PBEsol predicts that CsRbOsO2F4 (space group Cm) (+3% biaxial strain in the (001) plane, other dimensions held) has an energy relative to the unstrained cell of 5.475 meV/atom and a mean in-plane stress, positive in tension of 1.514 GPa.

r²SCAN+rVV10 predicts that RbAg2AuS2 (space group No. 12) (under biaxial strain of +0.8% in the (010) plane) has an energy relative to the unstrained cell of 0.285 meV/atom and a mean in-plane stress, positive in tension of 0.217 GPa.

r²SCAN+D3(BJ)-ATM gives pyrochlore scandium disilicate (space group No. 227) (under biaxial strain of -2% in the (111) plane) an energy relative to the unstrained cell of 12.18 meV/atom and a mean in-plane stress, positive in tension of -11.10 GPa.

PBEsol predicts that zinc-blende beryllium selenide (space group No. 216) (under biaxial strain of -2.4% in the (111) plane) has an energy relative to the unstrained cell of 13.52 meV/atom and a mean in-plane stress, positive in tension of -5.035 GPa.

PBEsol predicts that SiC (space group Imm2) (+2.25% biaxial strain in the (010) plane, other dimensions held) has an energy relative to the unstrained cell of 15.99 meV/atom and a mean in-plane stress, positive in tension of 10.33 GPa.

r²SCAN predicts that ordered Mg0.5Cd0.5S0.5Se0.5 (space group No. 25) (under biaxial strain of +1.6% in the (010) plane) has an energy relative to the unstrained cell of 3.333 meV/atom and a mean in-plane stress, positive in tension of 1.395 GPa.

SCAN gives stishovite (SiO2) (space group P42/mnm) (-3% uniaxial strain along [100]) an energy relative to the unstrained cell of 8.157 meV/atom and a uniaxial stress, positive in tension of -10.98 GPa.

LDA predicts that TiSnS4 (space group P3m1) (-3% biaxial strain in the (0001) plane, other dimensions held) has an energy relative to the unstrained cell of 21.87 meV/atom and a mean in-plane stress, positive in tension of -6.039 GPa.